Simulation summary

According to rev-vdW-DF2, Rh(cyclo[CH2CH2CHCHCH2CHCHCH]) adsorbed on Rh(111) has a nearest-neighbor distance from adsorbate Rh to surface Rh of 2.50 Å, a maximum Rh-C bond length within the adsorbate of 2.25 Å and a longest C-C bond length in the adsorbate of 1.53 Å.
At the DFT (r2SCAN) level, the +2 charge state of the peroxide created when holes self-trap in amorphous 4:2:3 In-Ga-Zn oxide (located within a few Å of an O atom contributing to the VBM, whose bonds were originally 1.93 and 2.02 Å to Zn and 2.06 Å to In) (remark: a learned potential made the glass; not checked against measurements, and a related check on crystals missed; a single hole may be bound too weakly; one site in one model; the holes would rather be in the valence band) shows an effective two-electron correlation energy (U_eff) of 0.19 eV.
At the DFT (r2SCAN) level, interstitial C at the (211) twin boundary in θ-CuAl2 (1.36 solute atoms per nm²) (remark: not checked against measurements; may include another fault beside the boundary) shows a ΔE$_{seg}$, most stable site, referenced to the like site in bulk CuAl$_{2}$ (negative for binding) of -0.20 eV.
At the r2SCAN+rVV10 level, H2O adsorbed on a full inhibitor layer of pyridine (bound by pyridine → C5H4N* + ½ H2; 4.5 per nm²) on bare TiN(100) (1.78 nm² cell) (remark: this method missed its lab check on layers' densities and losses) shows a molecular adsorption energy (negative if bound) of -1.00 eV.
According to DFT (r2SCAN), Ta at the Σ13 (510)[001] symmetric tilt grain boundary in bcc Mo (substituting on the most open Mo site, one solute atom per 0.76 nm²) (remark: this method missed its lab check) has an E$_{seg}$ relative to a substitutional site in bulk Mo (negative if bound) of -0.35 eV.
According to DFT (r2SCAN), an adsorbed Si atom on Si-terminated ZrSi(010) (CrB structure) (unreconstructed, termination with the lowest surface energy) (remark: not checked against measurements) has an effective formation energy E$_{f}$,eff at T = 300 °C, referenced to the stoichiometric bulk of 0.57 eV.
According to LAK with a full core hole on r2SCAN geometries, an O atom (neighbours Ga at 1.97 Å (which has 4 O), In at 2.19 Å (5 O), In at 2.24 Å (6 O), In at 2.34 Å (6 O)) in amorphous mixed oxide of indium, gallium and zinc in the atomic proportions 2:1:1 (melt-quench model no. 2, without defects, 1 eV smearing, energy calibration from the experimental ZnO peak position) (remark: such values missed their lab check; a learned potential made the glass) has an O K-edge XANES onset energy at σ = 0.25 Mb of 531.43 eV, an O K-edge XAS centroid (528–548 eV) of 538.20 eV, an O K-edge XAS peak position (1st of 3 peaks) of 533.9 eV, an absorption peak position E$_{peak}$ at the O K edge (peak 2 of 3) of 537.3 eV and an energy position of peak 3 of 3 in the O K-edge absorption spectrum of 544.5 eV.
According to HSE06 on r2SCAN geometries, the screw-oriented perfect dislocation in BP in F-43m (Burgers vector 1/2⟨110⟩, line along ⟨110⟩, core structure: shuffle set, in the middle of a six-membered ring, dipole array with cores 16 Å apart) (remark: not checked against measurements) has an E$_{core}$ + E$_{el}$ per unit length of dislocation of 2.013 eV/Å.
According to r2SCAN-D4/SMD//B3LYP-D4, the aqueous cleavage of the Hf-N bond of Hf(NH2)3-NHHf(NH2)3 (a cluster model of a nitrogen-rich nitride of Hf) by HCl (explicit solvation by 3 extra waters, 1 molar etchant in preassociated form, bond from metal to entering group formed first) (remark: this method missed its lab check; the vibrations don't confirm a saddle; includes the metal's uptake of water; the metal may hold too few waters; forms with a further bridge, which can be much lower, were left out) has a Gibbs free energy of the first transition state (Hf-Cl bond formation) relative to the separated reactants at 25 °C of -410.8 kJ mol⁻¹.
At the hybrid DFT (HSE06) level, Nb_Al in an amorphous-Al$_{2}$O$_{3}$ stack between Mo(110) electrodes carrying 6.2×10¹⁴ additional O per cm² (interface 1, 2.1 Å from the electrode's outermost plane, site with 5 O neighbours, 8.9×10¹³ per cm²) (remark: one site in one model; only its sign was checked against measurements) shows a shift in electron barrier height (positive if the EWF increases) of 0.08 eV.
At the r2SCAN-D4//ωB97X-D3(BJ) level, dissociative electron ionisation of an isolated Si(O)H molecule giving neutral SiH, O⁺ and 2 outgoing electrons (remark: not checked against measurements) shows a thermochemical reaction threshold ΔE(0 K) of 19.92 eV.
According to harmonic transition-state theory on r2SCAN+rVV10//rev-vdW-DF2, SiH$_{2}$F* → SiH$_{2}$* + F* on the Si-terminated Mo$_{3}$Si(110) surface (remark: the same calculation in rev-vdW-DF2 missed its lab check on barriers) has a 200 °C forward rate constant, log10(k/s⁻¹) of 8.8, a 300 °C forward rate constant, log10(k/s⁻¹) of 9.4, a 400 °C forward rate constant, log10(k/s⁻¹) of 9.9 and a log10 of the backward rate constant in site⁻¹ s⁻¹ at 300 °C and unit coverages of 9.4.
According to ωB97X-D3(BJ), gaseous SF2Br (name: bromodifluorosulfur) has a center–ligand internuclear distance R(S–F) of 1.682 Å, a d(S–Br) of 2.160 Å, a Br–S–F interatomic angle of 90 deg and a ∠F–S–F of 162 deg.
According to r2SCAN+rVV10, polar orthorhombic (Pca21) HfO$_{2}$ with Sm on 6.25% of the cation sites and compensating vacancies on 1.56% of the O sites (stress-free, one Hf$_{30}$Sm$_{2}$O$_{63}$ SQS, monodomain, 1 = long axis, 3 = polarization direction with fluorite as the nonpolar reference) has an e33 (clamped-ion) of 0.58 C/m2, a relaxed-ion minus clamped-ion piezoelectric constant e33 of -2.05 C/m2 and a clamped-ion elastic modulus C33 of 440 GPa.
According to transition-state theory on r2SCAN+rVV10, the reaction SiH4(g) + Cl* → H* + SiH3Cl(g) (exchange with a surface group; the two bonds swap partners) at a surface Si atom on Cl/Si(001)-(2×1) with one subsurface P atom under the active site (slab model with a 2.36 nm² lateral cell) (remark: not checked against measurements) has a base-10 logarithm of the per-site rate (s⁻¹, per free site) of barrier crossing from the gas at 1 Torr and 400 °C of -8.1, a base-10 logarithm of the per-site rate (s⁻¹, per free site) of barrier crossing from the gas at 1 Torr and 600 °C of -5.5, a base-10 logarithm of the per-site rate (s⁻¹, per free site) of barrier crossing from the gas at 1 Torr and 800 °C of -3.8 and a base-10 logarithm of the per-site rate (s⁻¹, per free site) of barrier crossing from the gas at 1 Torr and 1000 °C of -2.6.
According to ωB97M-V//ωB97X-D3(BJ), the gas-phase dissociation MnCl(CO)⁺ → Mn(CO) + Cl⁺ (remark: not checked against measurements; a ligand is only loosely held, with no true bond) has a ΔE of dissociation at 0 K of 9.78 eV.